We ran HSE on a S–W defect pair (S(O)–W(Hf)) in monoclinic hafnium dioxide (charge -1, spin 3/2, on the O site with 3 Hf at a mean 2.08 Å, about C1 symmetry, nucleus: W with 5 O at 2.02 to 2.20 Å and 1 S at 2.29 Å, part of the defect and with the most spin) (remark: transition-metal guests' couplings missed their lab check; the orbital term is left out, and may be large; the isotropic part lacks core polarization; in a test radical the isotropic part was over 25% off the all-electron value) and found that its anisotropic ¹⁸³W hyperfine coupling constant b (A∥ = a + 2b) is 1.52 MHz.